DFT results

formula	symmetry	method	relative mass loss Δm/m0 for the first I removal step [%]
SnMg₃I₄	No. 11	r2SCAN+rVV10	36.3